When Ca2 Cd1 S3 (Immm, orthorhombic) is calculated with r²SCAN+rVV10, the net magnetization is 0.00 μB per atom.

We ran HSE06 on Ca2 Ge1 N4 Si1 (C2, monoclinic) and found that its net magnetization is 0.00 μB per atom.

When O8 Sr6 Th1 (Cmmm, orthorhombic) is calculated with r2SCAN, the net magnetization is 0.00 μB per atom.

When Ba2 La1 Nb1 O6 (P21/c, monoclinic) is calculated with r2SCAN, the net magnetization is 0.00 μB per atom.